DFT results

compound & method & density [g/cm³] & observed \\
\hline
orthorhombic Ca2Si & DFT (PBEsol) & 2.25 & density 2.17 g/cm³ (PbCl2 type) \\